Formula & Symmetry & Theory & Result \\
\hline
Cs2LiAsS4 & Fddd & r²SCAN+rVV10 shifted to the HSE06 gap & E_onset (direct absorption, α = 1/μm) 3.60 eV; theoretical onset–gap separation (E_onset − E_gap) 0.32 eV; E_onset (direct absorption, α = 10/μm) 3.95 eV; α_direct at λ = 589 nm 0.00 per μm; ideal solar cell efficiency for a 0.5 μm thick absorber with direct absorption only 1.0 % \\
Ba1 K1 O4 Os1 & No. 107 & HSE & theoretical minimum direct band gap 2.26 eV \\
SmOs2Si2 & I4/mmm & r²SCAN & D(EF) 0.49 per eV per atom \\
Rh1 Se6 Ti2 & No. 12 & r²SCAN+rVV10 & wavelength at the reflectance minimum 690 nm; dip reflectance 37 % \\
Li2 O6 Os1 Ti1 & No. 146 & r²SCAN & Ti 3d contribution to N(EF) in states per eV per Ti atom 0.13; Os 5d contribution to N(EF) in states per eV per Os atom 1.26; O 2p contribution to N(EF) in states per eV per O atom 0.23 \\
Mg2 Pd3 Zr1 & No. 123 & r²SCAN & formation energy -0.69 eV atom⁻¹ \\
Al3 Fe4 Ti1 & No. 123 & r²SCAN & Ti 3d contribution to N(EF) in states per eV per Ti atom 0.15; Fe 3d contribution to N(EF) in states per eV per Fe atom 0.63; Al 3p contribution to N(EF) in states per eV per Al atom 0.12 \\
Co5 Ir1 & No. 12 & r²SCAN & plasma frequency 6.13 eV; root-mean-square Fermi velocity 4.85 ×10⁵ m/s; resistivity–mean free path product (ρλ) 7.34 ×10⁻¹⁶ Ω m²; lowest free-carrier plasma energy 5.95 eV; Drude plasma energy (maximum over directions) 6.31 eV; resistivity × MFP along the best axis 6.55 ×10⁻¹⁶ Ω m² \\